formula	space group	functional	calculated energy gap [eV]
GaSiO₃	I4₁/a, no. 88	HSE06 hybrid DFT	4.41
Ta4BS5	C2/m	r2SCAN meta-GGA	0.00